Computed values

Within r2SCAN+rVV10, the etch step (*N)2SiF2 + HF(g) + H2O(g) → (*N)SiF3 + *NH + H2O(g) (HF breaking the Si-N back bond, with H2O as the proton's relay; once the site has reacted with 1 HF) on β-Si3N4(10-10) with surface group densities of 4.5 nm⁻² for NH2 and 4.5 nm⁻² for NH (simulation box with 1.32 nm² in-plane area) is found to have a Si–F distance of the newly created bond at the product geometry of 1.65 angstrom and a N–H distance of the newly created bond at the product geometry of 1.01 angstrom.

Within r2SCAN+rVV10, the etch step (*Si)2SiF2 + F(g) → (*Si)SiF3 + *Si• (F• breaking the Si-Si back bond; once the site has reacted with 1 F2) on (100)-(2×1) Si0.5Ge0.5 with one F on each dimer atom (r(Si–F) 1.59 and 1.59 Å, r(Si–Si) 2.34 and 2.35 Å in the initial state, 1.22 nm² cell) (remark: its electronic state is in doubt; one random arrangement of the alloy) is found to have an equilibrium length of the newly formed Si-F bond in the optimized product structure of 1.58 angstrom.

The etch step (*Si)(*SiH)2Si• + CHF3(g) → (*Si)(*SiH)2SiF + CHF2(g) (the dangling bond taking F from CHF3) on Si(110):H (1 H per top Si) (simulation box with 1.25 nm² in-plane area) was studied in r2SCAN+rVV10, where its Si–F distance of the newly created bond at the product geometry equals 1.62 angstrom.